| formula | space group | case | method | remark | result |
|---|---|---|---|---|---|
| H-terminated Ge(100)-(2×1) (one H per dimer atom) | - | C atom (in C2H6Ga; bonded to 3 H and Ga; one of 2 alike) of reacted GaMe3 (split into C2H6Ga (on Ge) and CH3 (on Ge)), adsorption density 0.78 nm⁻² | r2SCAN on r2SCAN+rVV10 geometries | other products may be lower | ground-state QTAIM charge of C -0.40 e; Bader atomic charge q(C) in the core-hole final state, hole charge counted -1.24 e; adsorbate's uptake of Bader electrons in response to core ionisation (overstates the charge transfer) 0.35 |
| 4H-SiC | P63mc | As on Si's site next to B on Si's site, 4H polytype, charge 0, on the Si site with 4 C at 1.88 to 1.89 Å and the Si site with 4 C at 1.89 to 1.90 Å | r2SCAN | - | Bader effective charge of an individual C atom at a distance of 1.1 Å from the defect center -2.07 e; avg. Bader charge (2 C sites, 2.3 Å from defect center) -2.58 e; avg. Bader charge (2 C sites, 2.5 Å from defect center) -2.25 e; Bader effective charge of an individual Si atom at a distance of 2.6 Å from the defect center 2.72 e; Bader effective charge of an individual C atom at a distance of 3.1 Å from the defect center -2.57 e; Bader effective charge of an individual C atom at a distance of 3.3 Å from the defect center -2.26 e |